DFT results

formula & case & theory & remark & core-level C 1s binding-energy shift (relative to C bonded to 3 H and N in gaseous SiMe3(NMe2)) [eV] \\
\hline
dried amorphous SiO2, with strained, exposed Si and 1.4 free OH per nm² & C atom (bonded to 3 H and N; one of 2 alike) of intact adsorbed SiMe3(NMe2), coverage 0.69 per nm² & HSE06 ΔSCF on r2SCAN+rVV10 geometries & not checked against measurements; one small patch, and a learned potential made the glass; the surface is metastable, as it has a lower form & 0.81 \\